[r2SCAN+rVV10] manganese(II) carbonate (MnCO3) (P2/c) (remark: not the ground state): magnetization M = 1.00 Bohr magnetons per atom
[hybrid DFT (HSE06)] BaSn2Te3 (Pmc2_1), (1 1 0) face, 4.1 Å film: VBM depth below vacuum = 4.99 eV
[DFT-PBEsol] TiRuPtAl (P4mm): elastic constant C13 = 145.8 GPa, elastic constant C33 = 395.5 GPa, elastic constant C44 = 92.25 GPa, Poisson's ratio (Voigt–Reuss–Hill average) = 0.325, aggregate compressional wave velocity VP = 5.541 km/s, speed of sound (shear waves, polycrystal) = 2.819 km/s
[DFT-PBEsol] lanthanum yttrium oxide (LaYO3) (Imma): calculated largest energy gap near the Fermi level = 3.783 eV, calculated energy gap between occupied and unoccupied states = 3.783 eV
[rev-vdW-DF2] CsPdBr3 (C2/m), (0 1 0) face, 16.1 Å film (remark: doubtful: it includes the strain energy of another functional's geometry): surface energy γ = 0.13 J m-2
[hybrid DFT (HSE06)] ZnMnAsO (P4mm), neutral As_i, 32-atom cell: total spin moment ms of the cell = 2.193 Bohr magnetons, largest local magnetic moment (spin contribution) = 4.442 Bohr magnetons
[DFT (r2SCAN)] W2HfTiSi2Ge6 (C2): mean Ti–neighbor distance (14 nearest neighbors) = 2.918 angstrom, mean Hf–neighbor distance (14 nearest neighbors) = 2.944 angstrom
[AM05] MgHfTi2O7 (C2), neutral Ti_i, 33-atom cell, from the pure elements (remark: doubtful: it includes the strain energy of another functional's geometry): defect formation energy = 2.05 eV
[DFT (LDA)] RhCu8 (I4/mmm): density of electronic states g(E) within roughly 0.4 eV on either side of the Fermi level = 0.471 states/eV per atom
[hybrid DFT (HSE06)] PtAg3 (Pm-3m), Co_Pt, 1 in 8: density of electronic states g(E) within roughly 0.4 eV on either side of the Fermi level = 0.216 states/eV per atom, spin polarisation in the vicinity of the Fermi level = -2.05 %, total spin moment ms of the cell = 1.956 Bohr magnetons, largest local magnetic moment (spin contribution) = 2.058 Bohr magnetons
[hybrid DFT (HSE06)] La4Ag3Sn (I4/mmm), (1 0 0) face, 5.4 Å film: density of electronic states g(E) within roughly 0.2 eV on either side of the Fermi level = 0.946 states/eV per atom
[GAM] BaRu2Ge2 (Fddd), (010) surface, 10.5 Å film (remark: doubtful: it includes the strain energy of another functional's geometry): surface energy γ = 1.21 J m-2
[SG4] CaPdPtGe2 (P4/nmm), (1 0 0) face, 8.6 Å film: calculated bandgap energy = 0.00 eV
[DFT (r2SCAN)] MnFe2Ni (R-3m), (11-20) face, 3.6 Å film (remark: doubtful): work function φ = 3.83 eV
[HISS] CoNi6Ge4 (P3m1), neutral V_Ge (next to 8 Ni), 33-atom cell: density of electronic states g(E) within roughly 0.4 eV on either side of the Fermi level = 0.346 states/eV per atom
[PET-OMAD-S (machine-learned potential)] Rh2Sn (Pnma), (1 1 0) face, 5.0 Å film: surface energy γ = 1.63 J m-2
[TM] FeCo4Al5 (P4/mmm): magnetization M = 0.02 Bohr magnetons per atom
[DFT (r2SCAN)] LaFeIn5 (P4/mmm), Pb substituting for In (12-fold site), 1 in 20 (remark: not the ground state): energy of substitution = 0.10 eV
[SCAN+rVV10] La2Ir3RhSi4 (P-4m2): density of electronic states g(E) within roughly 0.4 eV on either side of the Fermi level = 0.363 states/eV per atom
[DFT-PBEsol] ScPdAuAg (I-4m2), (1 0 0) face, 4.0 Å film: work function φ = 4.48 eV
[DFT (r2SCAN)] Zr2Ti3NbN6 (Pmm2), neutral Ti_Zr (site 2 of 2), 48-atom cell: density of electronic states g(E) within roughly 0.4 eV on either side of the Fermi level = 0.408 states/eV per atom
[hybrid DFT (HSE06)] CsAuZnSe2 (C2/m): calculated largest energy gap near the Fermi level = 2.748 eV, calculated energy gap between occupied and unoccupied states = 2.748 eV
[DFT (LDA)] NaAlPb2O6 (R3), neutral V_Pb (site 1 of 2), 40-atom cell, from the pure elements (remark: doubtful: it includes the strain energy of another functional's geometry): defect formation energy = 8.71 eV
[DFT (LDA)] ordered Hf0.8Zr0.2S2 (P-3m1), neutral V_S (site 2 of 5), 60-atom cell, from the pure elements (remark: doubtful: it includes the strain energy of another functional's geometry): defect formation energy = 4.32 eV
[HSE06+D3(BJ)] TaNb2WS8 (R3m), Se_S (site 5 of 8), 1 in 24 (remark: doubtful: the cell isn't fully relaxed): density of electronic states g(E) within roughly 0.4 eV on either side of the Fermi level = 0.429 states/eV per atom
[HISS] ordered Mg0.5Zn0.5S (I-42d), (1 1 0) face, 3.9 Å film: CBM depth below vacuum = 2.76 eV
[SevenNet-l3i5 (machine-learned potential)] Co4Pd (R-3m): atomic volume = 12.0 Å3/atom
[r2SCAN+SOC] Zr3TaTe8 (R-3m), nanosheet, 1 layer (remark: doubtful): work function φ = 4.72 eV
[DFT (r2SCAN)] Ga2AlB5N8 (Pm), neutral Li interstitial, 32-atom cell: greatest distance moved by any host atom = 0.145 angstrom
[DFT (r2SCAN)] Sr4RhAg, slab cut parallel to the (010) plane, about 14 Å thick (on the ordered crystal's own axes): density of electronic states g(E) within roughly 0.2 eV on either side of the Fermi level = 0.635 states/eV per atom
[DFT-PBEsol] RbNaTeBr6 (P312): shear modulus (VRH average) = 2.81 GPa, polycrystalline Young's modulus (Hill) = 7.61 GPa, elastic constant C11 = 15.52 GPa, elastic constant C12 = 10.08 GPa, elastic constant C13 = 6.84 GPa
[hybrid DFT (HSE06)] FrLi3S2 (P-3m1): median energy of optical excitations = 7.535 eV